Calculated properties

At the r²SCAN+rVV10 level, Br₂₄Cs₈HgPb₇ (space group P1̄, triclinic) shows a formation enthalpy of -1.4 eV atom⁻¹.
At the r²SCAN+rVV10 level, BaSnSr (space group Pnma, orthorhombic) shows a bulk modulus of 27 GPa.
According to r²SCAN+rVV10, Al₂NiRh (space group Fm3̄m, cubic) has a calculated bandgap energy of 0.0 eV.
According to r2SCAN, the C₃Mo₂W₂ (1 2 0) surface (space group Pmn2₁, orthorhombic) has a surface energy γ of 3.2 J/m².
At the r2SCAN level, BaY2Sc29S32 (space group P4/mmm) shows a shear modulus of 55 GPa and a Young modulus of 139 GPa.
According to r2SCAN, Ba₇Nb₄O₂₄RbSc₄ (space group P4̄m2, tetragonal) has a bulk modulus of 157 GPa.
At the HSE06 level, Be₂CuGaTe₄ (space group I4̄2m, tetragonal) shows a calculated minimum vertical gap between the valence and conduction bands of 2.33 eV and a bandgap calculated with spin–orbit coupling (SOC) of 1.35 eV.
At the r²SCAN+rVV10 level, Cd3(SH)S2Cl (space group Pmn21) shows a formation enthalpy of -0.7 eV atom⁻¹.